Simulation summary

hydroxylated monoclinic ZrO2(-111) surface (4.5 bridging OH/nm²), C atom (in C12H33HfN4; bonded to 2 H, N and C; one of 4 alike) of reacted Hf(NEtMe)4 (turned into C12H33HfN4 (with H from the slab, on O and Zr)), coverage 0.75 × 10¹⁴ cm⁻² by r2SCAN ΔSCF on r2SCAN+rVV10 geometries (remark: its lab check passed, but had no case like this; other products may be lower) → core-level C 1s binding energy (from the vacuum level of the adsorbate-free surface, calibrated to one measured line) 290.36 eV
underdense amorphous InGaZnO4 of density 5.24 g/cm³, 24 Zn atoms, quenched structure 5, no defects by r2SCAN with semicore states (remark: such values missed their lab check; a learned potential made the glass) → mean size of the quadrupole coupling C_Q of ⁶⁷Zn (over all) 23.8 MHz, mean size of the quadrupole coupling C_Q of ⁶⁷Zn (over the 18 bonded to 4 O) 21.6 MHz, mean size of the quadrupole coupling C_Q of ⁶⁷Zn (over the 4 bonded to 5 O) 17.6 MHz
freestanding (011)-oriented HfO2 thin film 8 cation layers thick, cut from the ferroelectric orthorhombic Pca2_1 phase, spontaneous polarization along c, (1×2) supercell, 1 O²⁻/74 Å² shifted from the − face to the + face by r2SCAN+rVV10 (remark: not checked against measurements) → mean cation Bader charge in cation layer 1 (counted from the polarization's positive face) 2.58 e, mean cation Bader charge in cation layer 2 (counted from the polarization's positive face) 2.65 e, mean cation Bader charge in cation layer 3 (counted from the polarization's positive face) 2.66 e, mean cation Bader charge in cation layer 4 (counted from the polarization's positive face) 2.66 e, mean cation Bader charge in cation layer 5 (counted from the polarization's positive face) 2.66 e, mean cation Bader charge in cation layer 6 (counted from the polarization's positive face) 2.65 e
amorphous Si2N2O surface (NH2: 1.7 nm⁻², OH: 3.4 nm⁻², NH: 3.4 nm⁻²) with adsorbed O3, coverage 0.85 per nm², reacted: split into O2 (on Si) and NOH2 (with NH2 from the surface, unbound), 1 O-O bond opened by HSE06-D3//r2SCAN+rVV10 (remark: not checked against measurements; one small patch, and a learned potential made the glass; the surface is metastable, as it has a lower form; other products may be lower) → reactive adsorption energy from the gas (negative if exothermic) -1.57 eV
Al(CH3)3* + RhCl(PF3)2* -> Al(CH3)3Cl* + Rh(PF3)2* on Al/Rh-terminated RhAl (110) by harmonic transition-state theory on rev-vdW-DF2 (remark: this method missed its lab check on barriers; a pose with a barely broken bond is lower; only an estimate, as no saddle converged) → log10 of the backward rate constant in s⁻¹ (300 °C, per site at unit coverages) 7.4
hydrogenated amorphous SiCN with 39 atomic percent hydrogen (simulated as Si36N22C28H54), one Ar atom, in the limiting constriction of one cell, whose centre lies 1.81 Å from the nearest atom of the undistorted network, shortest contact 2.62 Å for Ar···H by r2SCAN+rVV10 (remark: not checked against measurements; the glass is a bond-switching model) → barrier to permeation (highest point of the easiest path through the glass, relative to the free gas) 0.20 eV, barrier to diffusion (highest point of the easiest path through the glass, relative to the lowest site) 0.44 eV, zero-point correction to the barrier to permeation 0.01 eV
one Pd atom on free-standing pristine monolayer h-BN, at 2% biaxial tension by rev-vdW-DF2 on r2SCAN+rVV10 geometries (remark: not checked against measurements) → barrier to pass through the sheet from where it lands 6.80 eV
clean strained Ge(001)-(2×1), ε∥ = −1.5%, reaction PH3(g) → PH2* + H* (dissociative adsorption) at the two atoms of one dimer (bare Ge and bare Ge), surface cell area 2.48 nm² by HSE06-D3(BJ)//r2SCAN+rVV10 (remark: not checked against measurements) → adsorption energy before reaction (negative if bound) -1.15 eV, reaction energy (from the separated reactants to the product) -1.61 eV
bare (110) face of tungsten, tetrakis(tert-butoxo)hafnium adsorbed on a full inhibitor layer of butylphosphonic acid (bound by BuPO3H2 → PC4H10O3* + ½ H2; 5.4 per nm²), 1.48 nm² surface unit cell by r2SCAN+rVV10 (remark: not checked against measurements) → molecular adsorption energy (negative if bound) -0.87 eV
bare (110) face of molybdenum, reaction Mo(PhEt)2 → C16H19Mo* + H* (by C-H scission; Mo(PhEt)2 = bis(ethylbenzene)molybdenum) at a full inhibitor layer of 3-hexyne (bound by hexyne → C6H9* + ½ H2; 3.3 per nm²), cell footprint 1.54 nm², gas pressure set to 10 Pa by transition-state theory on rev-vdW-DF2//r2SCAN+rVV10 (remark: not checked against measurements; with estimated vibrations) → Arrhenius activation energy of the reaction from the adsorbed state (250 °C) 1.88 eV, log10 of the rate constant of the reaction from the adsorbed state in s⁻¹ (250 °C) -5.7, log10 of the reverse rate constant in s⁻¹ (250 °C) 5.4
free-standing α-Ga2O3(01-12) thin film (corundum, R-3c, 10 cation layers), Miller indices referred to a 5.0 × 5.0 × 13.4 Å cell, clean surface by one-shot HSE06 on r2SCAN+rVV10 orbitals and geometries (remark: not checked against measurements; the k-mesh can miss a band edge) → electron affinity (from the bulk band edge, mean of both faces) 3.53 eV
Si, Y_i, charge 0, spin 3/2, about Td symmetry, nucleus: Si with 4 Si at 2.35 to 2.36 Å, 8.07 Å from the atom with the most spin, mean of 24 alike by DD-PBE0 on HSE06 geometries (remark: the ground state is unsure; probably depends on the cell's size) → net spin on the atom (in its Voronoi cell) 0.008 electrons
gas-phase reaction Rh(MeCp)(C4H6) → Rh(MeCp) + butadiene, C4H6: butadiene by a collision-limit estimate on r2SCAN-D4//PBE0-D3(BJ) (remark: not checked against measurements) → log10 of an upper bound on the high-pressure rate constant in s⁻¹ (200 °C) -17.7, log10 of an upper bound on the high-pressure rate constant in s⁻¹ (300 °C) -10.9, log10 of an upper bound on the high-pressure rate constant in s⁻¹ (400 °C) -6.2
CoCp2 adsorbed on amorphous SiO2 with 4.1 Si-CH3 per nm², molecular adsorption, coverage 0.69 nm⁻² by HSE06-D3//r2SCAN+rVV10 (remark: not checked against measurements; one small patch, and a learned potential made the glass) → adsorption energy (negative if bound) -0.58 eV
interstitial F in a stack of orthorhombic Hf0.5Zr0.5O2 between TiN(111) electrodes with 5.6 more O per nm², at a depth of 1.6 Å into the electrode from interface 1, 6.3×10¹³ cm⁻² by r²SCAN (remark: one site in one model; the defect moves or rebonds away from this site) → length of the F atom's shortest bond, to Ti 2.06 Å, Bader charge of the F atom -0.87 e
lone iridium adatom at an A step on Ir(111) whose edge has bismuth in every second site by PBEsol (remark: the same calculation in r2SCAN+rVV10 missed its lab check on barriers; the adatom is metastable, as it's lower once it enters or rearranges the surface; it may sink or react before it hops; the added element's arrangement is assumed) → hopping barrier on the upper terrace 0.361 eV, hopping barrier along the step's foot 0.806 eV
the CsCl-type NiAl(110) / 3 atomic planes of Ta-terminated rock-salt TaN(111) / CsCl-type NiAl(110) junction, listed from the bottom up, matched at 8:11:8 surface cells, strained by up to 2.4%, each crystal's close-packed rows turned from the last one's by 8° then 8° by r²SCAN (remark: this method missed its lab check; an idealized interface) → work of adhesion (between the TaN and the upper NiAl) 4.03 J/m²
In2O3 (Ia-3) at a substitutional Sc doping level of 1.9×10²¹/cm³ (6.25% of In positions), ordered array of neutral impurities, 6 nearest-neighbor O, pure host's r2SCAN lattice, local symmetry 2, spin-orbit coupling neglected by TASK on r2SCAN geometries (remark: not checked against measurements; another form is close in energy, and other methods may prefer it) → mean energy of the Sc d level in the conduction band (above the valence band edge) 6.32 eV, bottom of the Sc d level in the conduction band (above the valence band edge) 5.89 eV, top of the Sc d level in the conduction band (above the valence band edge) 6.97 eV, filling of the Sc d level in the conduction band 0.0 %, share on Sc of the Sc d level in the conduction band 63 %
hydroxyl-covered (0001) face of alpha-Al2O3 with 15.3 bridged OH groups/nm², band of the Mo-O stretch of O bonded to Al and Mo (one mode per cell) at the reacting site before the step O-H* + O-MoF5* → (O)2MoF4* + HF (earlier: MoF6 binds at O-H and loses F as HF), 1.4 nm² supercell by PBEsol → mean length of the stretching bonds 1.763 Å
Rh(CO)3 adsorbed on Rh(111) precovered with 4.0 CO per nm², 1.01 nm² cell by r2SCAN+rVV10//rev-vdW-DF2 (remark: the same calculation in rev-vdW-DF2 missed its lab check on clean surfaces; the slab's lower magnetic state isn't used) → formation energy (against Rh(s), CH4(g), H2O(g) and H2(g)) 3.83 eV, change in adsorption energy from the clean surface (positive if weaker) 0.14 eV
O-covered RuAl(110) at a coverage of 1.0 O atoms/nm², starting from the clean surface, reaction O(g) → O(surface), surface unit cell of 1.00 nm² by RPBE//r2SCAN+rVV10 (remark: r2SCAN+rVV10 missed its lab check; r2SCAN+rVV10's magnetism here may be an artefact) → mean reaction energy (from zero up to this coverage) -5.49 eV
clean TiN(100), surface Ti atom (bonded to 5 N, and to O of the adsorbate; 0.1 Å below the adsorbate-free surface's top heavy atom) beside intact adsorbed HCOOH, coverage 0.86 × 10¹⁴ cm⁻² by PBEsol ΔSCF on r2SCAN+rVV10 geometries (remark: its lab check passed, but had no case like this; at best metastable, as a reacted form is lower) → core-level Ti 2p3/2 binding-energy shift (relative to the substrate's own line) 0.15 eV
gaseous Ge(OH)(hfac), name: (hexafluoroacetylacetonato)(hydroxo)germanium by binary-encounter-Bethe (BEB) theory on Hartree-Fock orbitals with an ωB97M-V threshold (remark: not checked against measurements) → total electron-impact ionization cross section at 70 eV 18.0 Å², total electron-impact ionization cross section at 100 eV 19.1 Å², total electron-impact ionization cross section at 200 eV 17.1 Å², total electron-impact ionization cross section at 500 eV 11.1 Å², total electron-impact ionization cross section at 1000 eV 7.03 Å²
Ru(CH2CHCHCH2)(CO)2 adsorbed on Ru(0001) by rev-vdW-DF2 → longest C-O bond length within the adsorbate 1.19 Å
isolated slab with 8 metal-atom layers built from bulk P42/nmc Hf0.5Zr0.5O2 in the (112) orientation, 2 O replaced (2 F for each) per 37 Å² surface cell per side, layer-by-layer Hf/Zr ordering, indices of the 3.6 × 3.6 × 5.2 Å bulk cell by one-shot HSE06 on r2SCAN+rVV10 orbitals and geometries (remark: not checked against measurements; the k-mesh can miss a band edge) → electron affinity (from the bulk band edge, mean of both faces) 4.13 eV
beta-Si3N4, Mg_Si, charge 0, spin 1, about Cs symmetry, nucleus: Mg with 4 N at 1.91 to 2.02 Å, part of the defect, 1.98 Å from the atom with the most spin by HSE06 → net spin on the atom (in its Voronoi cell) -0.002 electrons, net s spin on the atom (in its PAW sphere) -0.003 electrons, net p spin on the atom (in its PAW sphere) -0.003 electrons, net d spin on the atom (in its PAW sphere) 0.001 electrons
ZrO2 + 3.12 at.% Sr (cation basis), orthorhombic Pbca, antipolar, with 1.56% of O sites empty to balance the dopant charge, polar-phase (001) in-plane lattice, ε∥ = +2%, this phase in its lowest-energy epitaxial orientation, single quasirandom Zr31SrO63 supercell by HSE06 on r2SCAN+rVV10 geometries (remark: not checked against measurements) → computed band gap (counting any defect levels) 5.3 eV
interstitial H in amorphous In-Ga-Zn oxide (In:Ga:Zn = 10:1:1), mean over samples by r2SCAN + transition-state theory (remark: a learned potential made the glass; the activation energy is too high, to judge by measurements) → log10 of the defect's diffusivity in cm²/s (at 100 °C, Fermi level at the conduction band minimum, with trapping at charge -1) -19.2, log10 of the defect's diffusivity in cm²/s (at 200 °C, Fermi level at the conduction band minimum, with trapping at charge -1) -15.4, log10 of the defect's diffusivity in cm²/s (at 300 °C, Fermi level at the conduction band minimum, with trapping at charge -1) -12.9, log10 of the defect's diffusivity in cm²/s (at 400 °C, Fermi level at the conduction band minimum, with trapping at charge -1) -11.2
Ti_S point defect in suspended monolayer 2H-WS2 by rev-vdW-DF2 → most stable charge with Fermi level in mid gap 0.00 e
ligand substitution [Ga(H2O)6]³⁺ + SO3²⁻ → [Ga(SO3)(H2O)5]⁺ + H2O in water, ligand, in any protonation state: sulfite by ωB97M-V/SMD//B3LYP-D4 with no outer waters (remark: this method missed its lab check; the method's mean absolute error on like measurements is 8.1 log units) → log10 of the binding constant at 25 °C 26.9, standard Gibbs energy of reaction at 25 °C -153.5 kJ/mol
rutile SnO2 in P4_2/mnm, tetragonal, Mg_Sn, charge -1, spin 1/2, about Cs symmetry, nucleus: Sn with 6 O at 2.01 to 2.14 Å, 2.14 Å from the atom with the most spin by HSE06 (remark: the isotropic part lacks core polarization) → principal ¹¹⁹Sn hyperfine value (smallest in size) 130 MHz, principal ¹¹⁹Sn hyperfine value (middle in size) 133 MHz, principal ¹¹⁹Sn hyperfine value (largest in size) 148 MHz
gaseous Ni(CO)3(SMe2), name: tricarbonyl(dimethyl sulfide)nickel by ωB97M-V//ωB97X-D3(BJ) → C 2p share of the extra electron's orbital in the fragmented anion 64 %, O 2p share of the extra electron's orbital in the fragmented anion 23 %, share of the extra electron's orbital in the fragmented anion that lies outside the free atoms' occupied shells 13 %, root-mean-square radius of the extra electron's orbital in the fragmented anion 2.3 Å